Crystal; Symmetry; Functional; Remark; Formation energy [eV/atom]
InAl3P2As2; Cm; GAM; -; 0.05
tetragonal Hf2MoPd; P4/mmm, #123; rev-vdW-DF2; -; -0.47
orthorhombic Sr2Au3Ga; Pmm2, #25; r2SCAN; -; -0.76
rhombohedral Hf2SbS; R3m, #160; optB86b-vdW; -; -0.95
Ge3S2Se; P4/mmm; WC; doubtful: it includes the strain energy of another functional's geometry; -0.26
HfTi3N4; Pmmm; LDA; doubtful: it includes the strain energy of another functional's geometry; -2.38
SrCaPt2Mg; Imm2; rev-vdW-DF2; doubtful: it includes the strain energy of another functional's geometry; -0.84
K3Li3P2; R-3m; PBEsol; -; -0.43
trigonal Ru2Al3; P-3m1, #164; LDA; -; -0.45
RhCo3Zn4; P4/mmm; PET-OMat-S (machine-learned potential); -; -0.06
rhombohedral RbLi2As; R-3m, #166; HSE06; doubtful: it includes the strain energy of another functional's geometry; -0.66
CsKLiSb; R3m; r2SCAN; -; -0.55
orthorhombic TiPtZn; Cmcm, #63; SevenNet-l3i5 (machine-learned potential); -; -0.71
hexagonal SrPdTe; P-6m2, #187; vdW-DF3-opt1; -; -1.15
Ca2Cd2AsS2Cl; Imm2; PBEsol; -; -1.21
rhombohedral HgGa4As4S; R3m, #160; HSE06; -; -0.44
orthorhombic CrCu5; Cmmm, #65; optB88-vdW; "not the ground state; doubtful: it includes the strain energy of another functional's geometry"; 0.15
orthorhombic Hf2GeTiO8; Cmm2, #35; r2SCAN; -; -3.11
cubic MnFe2Al; Fm-3m, #225; r2SCAN; not the ground state; -0.03
tetragonal Mg4Mn4SnSi2Ge; I4mm, #107; HSE06; -; -0.15
Ti3AlC2N2; P3m1; PBEsol; -; -1.02
Al2TaNbO8; Imm2; r2SCAN; -; -3.10
tetragonal NbRu3; I4/mmm, #139; HSE06; doubtful: it includes the strain energy of another functional's geometry; -0.12
orthorhombic LiGaSSe; I212121, #24; r2SCAN+SOC; -; -1.13